Simulation summary

formula	system	functional	principal ¹⁴N hyperfine value (smallest in size) [MHz]	principal ¹⁴N hyperfine value (middle in size) [MHz]	principal ¹⁴N hyperfine value (largest in size) [MHz]	core-polarization part of the isotropic ¹⁴N hyperfine coupling [MHz]
GaN	complex formed by the N vacancy and As substituting for N, charge 0, spin 1/2, about Cs symmetry, nucleus: N with 4 Ga at 1.92 to 1.97 Å, 4.7 Å from the atom with the most spin	DFT-HSE06	26.0	26.1	37.5	-3.44